Computed values

La5Pd2Al in Fmmm / r²SCAN / unit cell dimension a: 11.61 Å / b-axis lattice constant: 11.61 Å / unit cell dimension c: 13.78 Å
Mg3IrZn8 in Cm, No. 8 / LDA / DOS within ~0.4 eV of EF: 0.217 states/eV per atom
Mn2CuAs2O8 in P-1, No. 2 / PBE0-1/3 (remark: doubtful) / calculated widest gap in the density of states around EF: 4.657 eV
Pd2GeO6, neutral O vacancy (next to 3 Pd) in a sheet, 27-atom cell / r²SCAN (remark: doubtful) / ionisation energy: 8.05 eV
Ge2Te3 in R-3m, No. 166, 2D slab, 1-layer / TM / electron work function: 4.85 eV
BaCoTaO5 in C2/c, No. 15, (110) surface, film thickness 10.6 Å / r²SCAN / ionisation energy: 4.40 eV
Fe4PtPd in F-43m, Au substituting for Fe, 3.12% Au / GGA-PBEsol / DOS within ~0.4 eV of EF: 0.856 states/eV per atom / spin polarization near EF: -10.35 % / total spin magnetic moment of the cell: 77.99 Bohr magnetons / highest spin moment of any atom: 2.434 Bohr magnetons
Cu4Zn5 in I4/mmm, No. 139 / GGA-PBEsol / DOS within ~0.2 eV of EF: 0.212 states/eV per atom